DD-PBE0 predicts that an O vacancy holding two H in amorphous InGaZnO4 (cooled at 3 K/ps) (8 sampled sites that can trap electrons, Fermi level at the conduction band minimum) (remark: a learned potential made the glass; not checked against measurements) has a percentage of sites with q = +2 as the lowest-energy charge state of 88 % and a percentage of sites with q = 0 as the lowest-energy charge state of 12 %.